First-principles data

Compound & Space group & Functional & Remark & Energy of formation [eV per atom] \\
\hline
VZrCN & I41md & HSE & doubtful: it includes the strain energy of another functional's geometry & -0.96 \\
NbMoSi2 & Imm2 & HSE & - & -0.28 \\
NbTiMo2Si4 & Pm & PET-MAD-S 1.6 (machine-learned potential) & doubtful: it relaxed to a cell whose proportions differ from the given one's by over 8% & -0.50 \\
NbMo5Pt2 & P-4m2 & rSCAN & doubtful: it includes the strain energy of another functional's geometry & -0.15 \\
BaSrAuP & F-43m & TM & - & -0.84 \\
Ba2HFCl2 & P-4m2 & optB88-vdW & - & -2.89 \\
LaNaOSe & P4/nmm & LDA & - & -2.44 \\
Y2PdAg & P4/mmm & GGA-PBEsol & - & -0.60 \\
NiAlGe & F-43m & LAK & - & -0.32 \\
Hf2SnPtSe8 & P3m1 & LDA & doubtful: it includes the strain energy of another functional's geometry & -0.85 \\
Zr3Co4Zn & R-3m & BEEF-vdW & doubtful: it includes the strain energy of another functional's geometry & -0.30 \\
Y5N4 & R-3m & HSE06+D3(BJ) & - & -1.79 \\
La7YSe12 & C2 & HSE & - & -2.22 \\
BaAu2O4 & I41/a & GGA-PBEsol & - & -1.15 \\
CuGa3P2S2 & P-4m2 & MACE-MPA-0 (machine-learned potential) & - & -0.50 \\
pyrite PdSe2 & - & HSE & - & -0.28 \\